Calculated properties

Crystal & Symmetry & Case & Theory & Remark & Result & expt. \\
\hline
IrCo2NiGa4 & R-3m & (10-10) surface, thickness t = 3.6 Å & MACE-MPA-0 (machine-learned potential) & - & surface energy γ 1.4 J m⁻² & - \\
Zn2ZrF8 & C2/m & (100) surface, 9.4 Å film & PET-MAD-S 1.6 (machine-learned potential) & - & surface energy γ 0.3 J m⁻² & - \\
PtPd2Ag6 & C2/m & (100) surface, thickness t = 16.9 Å & vdW-DF3-opt2 & doubtful: it includes the strain energy of another functional's geometry & surface energy γ 1.5 J m⁻² & - \\
AlSb & Cm & (010) surface, 8.0 Å film & WC & - & calculated Eg 0.0 eV & bulk AlSb (zincblende, F-43m): band gap 1.62 eV \\